First-principles data

At the GFN1-xTB (tight binding) level, SnSi6C7 (R3m) shows a harmonic mean of the directional hole effective masses of 1.221 m_0.